We ran r²SCAN+rVV10 on the reaction 1/2 H2(g) → H(surface) on reconstructed, initially clean β-Ga2O3(010) surface with 20.4 adsorbed H atoms per nm² (simulation cell with a 1.37 nm² cross-section parallel to the surface) (remark: not checked against measurements; a rebuilt layer, which a real surface needn't reach) and found that its ΔEr averaged over coverage from 0 to this value is -0.24 eV and its mean differential reaction energy over the coverage step from 14.6 per nm² to this coverage is 0.21 eV.